Compound & Method & Remark & VBM of the bottom layer relative to the top layer [eV] \\
\hline
MoSSe/Mo0.25W0.75Te2 bilayer & r2SCAN+rVV10 with HSE06 band edges & this method failed a lab check: barrier for holes & 0.724 \\